Calculated properties

Task: estimate the SOGGA result for GaAuTe₂ (I4̄2d, tetragonal) (on the lattice of AuInTe2).
Answer: lowest optical phonon at the zone centre (negative if imaginary) 29.43 cm⁻¹

Q: What does r²SCAN give for BeK₂GeTe₄ (I4̄, tetragonal) (+3% biaxial strain in the (001) plane)?
A: The lowest optical phonon at the zone centre (negative if imaginary) is 39.43 cm⁻¹, the mean electronic relative permittivity is 6.955 and the long-wavelength refractive index (mean over directions) is 2.637.

Q: What does r²SCAN give for Zn₃MgSSe₃ (Cm, monoclinic)?
A: The lowest optical phonon at the zone centre (negative if imaginary) is 58.15 cm⁻¹.

Q: What does HSE give for cubic V₃Si (-0.8% uniaxial strain along [111])?
A: The lowest optical phonon at the zone centre (negative if imaginary) is -379.4 cm⁻¹.